Calculated properties

[r2SCAN+U+rVV10 shifted to the HSE06 gap] CsCrVI6 (P312, No. 149): refractive index extrapolated to infinite wavelength = 2.08, electronic contribution to the dielectric constant = 4.31, optical constant n at 589 nm = 1.96, Δn (long-wavelength limit) = 0.113, birefringence (λ = 589 nm) = 0.184, photon energy at which the direct absorption coefficient reaches 1 μm⁻¹ = 1.66 eV
[r2SCAN+rVV10] Bi2MgSe4 (R-3m, No. 166): number of 6s electrons per bismuth atom in filled states = 2.0, mean energy of the filled bismuth 6s states measured from the valence band edge = -10.52 eV, number of 6p electrons per bismuth atom in filled states = 2.3, number of 4p electrons per selenium atom in filled states = 4.7, mean energy of the filled selenium 4p states measured from the valence band edge = -2.57 eV